DFT results

Crystal, Symmetry, Theory, Remark, Site magnetic moment (max.) [μB], Saturation magnetisation μ_0M_s [T], FM stabilisation energy against the most favourable competing order [meV per magnetic atom]
EuZn7Ni8(CN)32, P-42m, r2SCAN meta-GGA, the magnetic order is undecided, 6.59, 0.06, 0.0